Calculated properties

r²SCAN+rVV10 run on OH-terminated amorphous SiO₂ (4.1 OH nm⁻²), reaction O-H* + SiH2(NHtBu)2 → O-SiH(NHtBu)2* + H2 (first ligand exchange), 1.45 nm² surface cell (remark: not checked against measurements; one patch of a glass that a learned potential made) finished: adsorption energy E_ads of the reactant (negative = exothermic) = -1.32 eV, E_rxn (non-interacting reactants to non-interacting products) = -1.96 eV, overall reaction energy at the most favourable site found (isolated reactants → isolated products) = -2.17 eV, ΔE_rxn from separated reactants to products still adsorbed on the surface = -2.04 eV, energy of desorption of the volatile reaction product = 0.07 eV
HSE06-D3(BJ)//r²SCAN+rVV10 run on Si(001)-(2×1):H at an in-plane strain of +1.5%, reaction Si3H8(g) + H* → SiH3* + Si2H6(g) (exchange with a surface group; the molecule's Si atom gives one of its own H atoms to the leaving group, and takes the surface's) at a surface Si atom, surface cell area 2.44 nm² (remark: not checked against measurements) finished: E_ads before reaction (negative = bound) = -0.67 eV, reaction energy with both reactants and products at infinite separation = -0.32 eV, reaction energy to the adsorbed product state, referenced to the separated reactants, before desorption = -0.69 eV, desorption energy of the volatile product = 0.37 eV